First-principles data

* the reaction RuOF4* → RuF4* + O* on Ru(0001) precovered with 11.8 Si per nm², 1.02 nm² cell: harmonic transition-state theory on r²SCAN+rVV10//rev-vdW-DF2 (remark: the same calculation in rev-vdW-DF2 missed its lab check on clean surfaces' barriers; the surface itself rearranges; an adsorbed state may be short-lived; it may split as it lands; the layer has a lower arrangement that the search missed; no saddle was found on the path; may be too fast, as any rise to the separated fragments isn't counted; further bonds break past the saddle) base-10 logarithm of the forward reaction rate constant in s⁻¹ at 200 °C 13.0, base-10 logarithm of the forward reaction rate constant in s⁻¹ at 300 °C 13.1, base-10 logarithm of the forward reaction rate constant in s⁻¹ at 400 °C 13.1
* NH₂NH* dissociation to NHNH* + H* at the (100) surface of iridium: harmonic transition-state theory on rev-vdW-DF2 (remark: this method missed its lab check on barriers) base-10 logarithm of the forward reaction rate constant in s⁻¹ at 200 °C 7.4, base-10 logarithm of the forward reaction rate constant in s⁻¹ at 300 °C 8.4, base-10 logarithm of the forward reaction rate constant in s⁻¹ at 400 °C 9.1, log10 of the reverse reaction rate per site in s⁻¹ at unit coverages and 300 °C -0.3
* CH₃CH₂CHC* → CH₃CHCHC* + H* on Al/Cu-terminated θ-CuAl₂(101): harmonic transition-state theory on RPBE//rev-vdW-DF2 base-10 logarithm of the forward reaction rate constant in s⁻¹ at 200 °C 2.6, base-10 logarithm of the forward reaction rate constant in s⁻¹ at 300 °C 4.5, base-10 logarithm of the forward reaction rate constant in s⁻¹ at 400 °C 5.7, log10 of the reverse reaction rate per site in s⁻¹ at unit coverages and 300 °C 7.9
* H₂O(ads) → OH(ads) + H(ads) on Rh(111) with 1.3 nm⁻² of preadsorbed hexafluoroacetylacetonate, 1.57 nm² cell, hfac: hexafluoroacetylacetonate: harmonic transition-state theory on RPBE//rev-vdW-DF2 base-10 logarithm of the forward reaction rate constant in s⁻¹ at 200 °C 0.3, base-10 logarithm of the forward reaction rate constant in s⁻¹ at 300 °C 2.6, base-10 logarithm of the forward reaction rate constant in s⁻¹ at 400 °C 4.2, log10 of the reverse reaction rate per site in s⁻¹ at unit coverages and 300 °C 6.6
* reaction MoCp(CO)2(NO)* → MoCp(CO)2* + NO* on Mo(111): harmonic transition-state theory on optB88-vdW//rev-vdW-DF2 (remark: the same calculation in rev-vdW-DF2 missed its lab check on barriers; an adsorbate's ring lies on the surface, and has nearly left its metal; it probably has a faster way to split) base-10 logarithm of the forward reaction rate constant in s⁻¹ at 200 °C 12.3, base-10 logarithm of the forward reaction rate constant in s⁻¹ at 300 °C 12.4, base-10 logarithm of the forward reaction rate constant in s⁻¹ at 400 °C 12.4
* the reaction SiClF3* → SiClF2* + F* on Co/Si-terminated CoSi2(110): harmonic transition-state theory on rev-vdW-DF2 (remark: this method missed its lab check on barriers; DFT didn't follow the whole path) base-10 logarithm of the forward reaction rate constant in s⁻¹ at 200 °C 2.8, base-10 logarithm of the forward reaction rate constant in s⁻¹ at 300 °C 4.4, base-10 logarithm of the forward reaction rate constant in s⁻¹ at 400 °C 5.5, log10 of the reverse reaction rate per site in s⁻¹ at unit coverages and 300 °C 0.5, log10 of the probability of reaction per surface impingement from the gas at 300 °C -9.1
* the reaction HF* → F* + H* on Si-terminated Mo3Si(110) precovered with 8.9 F per nm², 1.35 nm² cell: harmonic transition-state theory on RPBE//rev-vdW-DF2 (remark: the surface itself rearranges) base-10 logarithm of the forward reaction rate constant in s⁻¹ at 200 °C 4.2, base-10 logarithm of the forward reaction rate constant in s⁻¹ at 300 °C 5.8, base-10 logarithm of the forward reaction rate constant in s⁻¹ at 400 °C 6.9, log10 of the reverse reaction rate per site in s⁻¹ at unit coverages and 300 °C 1.8
* the reaction AlH3Cl* → AlH3* + Cl* on Al/Cu-terminated η2-CuAl(001) (axes b < c < a): harmonic transition-state theory on optB88-vdW//rev-vdW-DF2 (remark: the same calculation in rev-vdW-DF2 missed its lab check on barriers; an earlier saddle may be higher) base-10 logarithm of the forward reaction rate constant in s⁻¹ at 200 °C 9.8, base-10 logarithm of the forward reaction rate constant in s⁻¹ at 300 °C 10.3, base-10 logarithm of the forward reaction rate constant in s⁻¹ at 400 °C 10.7, log10 of the reverse reaction rate per site in s⁻¹ at unit coverages and 300 °C 10.5
* the reaction Hf(Cp)* + H* → Hf* + CpH* on Hf/N-terminated HfN(100): harmonic transition-state theory on rev-vdW-DF2 (remark: this method missed its lab check on barriers; a lower minimum lies just before the saddle; only an estimate, as no saddle converged) base-10 logarithm of the per-site forward rate constant in s⁻¹ at 200 °C and unit coverages -10.4, base-10 logarithm of the per-site forward rate constant in s⁻¹ at 300 °C and unit coverages -6.3, base-10 logarithm of the per-site forward rate constant in s⁻¹ at 400 °C and unit coverages -3.5
* the reaction SiH2CH3* → SiHCH3* + H* on Ni/Si-terminated NiSi(010) (axes b < a < c): harmonic transition-state theory on r²SCAN+rVV10//rev-vdW-DF2 (remark: the same calculation in rev-vdW-DF2 missed its lab check on barriers; a bond is so stretched that an adsorbate may be little more than its pieces; the path may not begin at the reactant's pose; no saddle, as the path falls straight to the products) base-10 logarithm of the forward reaction rate constant in s⁻¹ at 200 °C 12.3, base-10 logarithm of the forward reaction rate constant in s⁻¹ at 300 °C 12.4, base-10 logarithm of the forward reaction rate constant in s⁻¹ at 400 °C 12.5
* the reaction cyclo[C(O)CCH2CH2CHCCH2CH2]* → cyclo[C(O)CCHCH2CHCCH2CH2]* + H* on Pt(111): harmonic transition-state theory on optB88-vdW//rev-vdW-DF2 (remark: the same calculation in rev-vdW-DF2 missed its lab check on barriers) base-10 logarithm of the forward reaction rate constant in s⁻¹ at 200 °C 8.1, base-10 logarithm of the forward reaction rate constant in s⁻¹ at 300 °C 9.0, base-10 logarithm of the forward reaction rate constant in s⁻¹ at 400 °C 9.6, log10 of the reverse reaction rate per site in s⁻¹ at unit coverages and 300 °C 4.4
* reaction Ti(C6H6)* → Ti* + C6H6* on Si/Ti-terminated C54-TiSi2(131) (axes a < b < c): harmonic transition-state theory on optB88-vdW//rev-vdW-DF2 (remark: the same calculation in rev-vdW-DF2 missed its lab check on barriers; a much lower path may exist; only an estimate, as no saddle converged) base-10 logarithm of the forward reaction rate constant in s⁻¹ at 200 °C -3.6, base-10 logarithm of the forward reaction rate constant in s⁻¹ at 300 °C -0.6, base-10 logarithm of the forward reaction rate constant in s⁻¹ at 400 °C 1.5, log10 of the reverse reaction rate per site in s⁻¹ at unit coverages and 300 °C 8.4
* NiI* + * → Ni* + I* on Al-terminated Ni₂Al₃(101̄1), with * a surface site: harmonic transition-state theory on optB88-vdW//rev-vdW-DF2 (remark: the same calculation in rev-vdW-DF2 missed its lab check on barriers) base-10 logarithm of the forward reaction rate constant in s⁻¹ at 200 °C 8.4, base-10 logarithm of the forward reaction rate constant in s⁻¹ at 300 °C 9.0, base-10 logarithm of the forward reaction rate constant in s⁻¹ at 400 °C 9.5, log10 of the reverse reaction rate per site in s⁻¹ at unit coverages and 300 °C 11.1
* reaction NiCp(NO)* → Ni(Cp)* + NO* on Al/Ni-terminated NiAl(110) precovered with 2.1 CH3CH(CH2)CH3 per nm², surface cell area 0.94 nm²: harmonic transition-state theory on r²SCAN+rVV10//rev-vdW-DF2 (remark: the same calculation in rev-vdW-DF2 missed its lab check on clean surfaces' barriers; may be too fast, as any rise to the separated fragments isn't counted) base-10 logarithm of the forward reaction rate constant in s⁻¹ at 200 °C 3.7, base-10 logarithm of the forward reaction rate constant in s⁻¹ at 300 °C 5.4, base-10 logarithm of the forward reaction rate constant in s⁻¹ at 400 °C 6.6, log10 γ (reaction probability per gas-phase collision with the surface, no blocking by the layer, 300 °C) 0.0
* reaction Sc(Me-amd)3* → Sc(Me-amd)2* + Me-amd* on Al/Sc-terminated Al3Sc(111) precovered with 2.0 Me-amd per nm², 2.03 nm² cell, Me-amd: N,N'-dimethylacetamidinate: harmonic transition-state theory on rev-vdW-DF2 (remark: this method missed its lab check on clean surfaces' barriers; the layer rearranges into a higher form than its reference, and a lower one may exist; may be too fast, as any rise to the separated fragments isn't counted) base-10 logarithm of the forward reaction rate constant in s⁻¹ at 200 °C -2.1, base-10 logarithm of the forward reaction rate constant in s⁻¹ at 300 °C -0.3, base-10 logarithm of the forward reaction rate constant in s⁻¹ at 400 °C 1.0
* reaction Al(CH₃)₂Cl* + RuCl₄* → Al(CH₃)₂Cl₂* + RuCl₃* on the Al/Ru-terminated RuAl(110) surface: harmonic transition-state theory on rev-vdW-DF2 (remark: this method missed its lab check on barriers; close to its periodic image, so may depend on the cell's size; only an estimate, as no saddle converged; further bonds break past the saddle) base-10 logarithm of the per-site forward rate constant in s⁻¹ at 200 °C and unit coverages -2.6, base-10 logarithm of the per-site forward rate constant in s⁻¹ at 300 °C and unit coverages 0.1, base-10 logarithm of the per-site forward rate constant in s⁻¹ at 400 °C and unit coverages 2.0